Calculated properties

Calculations on WTaGeSi3 (Cm, #8) with r²SCAN yield an enthalpy of formation of -0.25 eV per atom.
Calculations on the cadmium tin sulfide CdSnS2 (P4/nmm, #129) with rev-vdW-DF2 yield an enthalpy of formation of -0.36 eV per atom.
With r²SCAN, we obtain for the chromium selenide CrSe (P63mc, #186) (remark: doubtful: it includes the strain energy of another functional's geometry) an enthalpy of formation of -0.53 eV per atom.
With SevenNet-l3i5 (machine-learned potential), we obtain for BaSrHfTiO6 (Pmmm) an enthalpy of formation of -3.23 eV per atom.
Calculations on Cu3Ni5 (I4/mmm) with MACE-MPA-0 (machine-learned potential) yield an enthalpy of formation of 0.04 eV per atom.
Calculations on Cu6GaBi (P-6m2) with GGA-PBE yield an enthalpy of formation of 0.09 eV per atom.
Calculations on rock salt GeSe (Fm-3m, #225) with GGA-PBE yield an enthalpy of formation of -0.22 eV per atom. Measurements on GeSe (Pnma) find a formation enthalpy of -50.3 kJ/mol (298.15 K, fluorine combustion calorimetry).
With r2SCAN+D3(BJ), we obtain for Na3SI (Pm-3m, #221) (relaxed from the R32 structure) an enthalpy of formation of -1.42 eV per atom.
Calculations on the scandium aluminum oxide ScAlO3 (Cm, #8) with SevenNet-l3i5 (machine-learned potential) yield an enthalpy of formation of -3.14 eV per atom.
Calculations on MoMnPb4 intermetallic (P6222, #180) with GGA-PBE yield an enthalpy of formation of 0.34 eV per atom.
With MS2, we obtain for the hafnium zirconium titanium silicide HfZrTi2Si4 (Pmm2, #25) (remark: doubtful: it includes the strain energy of another functional's geometry) an enthalpy of formation of -0.44 eV per atom.
With MACE-MPA-0 (machine-learned potential), we obtain for TiTaCo6 intermetallic (P4/mmm, #123) an enthalpy of formation of -0.25 eV per atom.
Calculations on the barium calcium cobalt oxide Ba3CaCo2O6 (Cm, #8) with PBE+U yield an enthalpy of formation of -2.39 eV per atom.
Calculations on SiGe5N8 (Pm, #6) with GGA-PBEsol (remark: doubtful) yield an enthalpy of formation of -0.30 eV per atom.
With GGA-PBEsol, we obtain for the niobium zirconium titanium silicide NbZrTi2Si4 (Pmmm, #47) an enthalpy of formation of -0.55 eV per atom.
Calculations on SnGeBi2Te5 (P1) (P1 order with 56% unlike pairs) with GGA-PBEsol yield an enthalpy of formation of -0.15 eV per atom.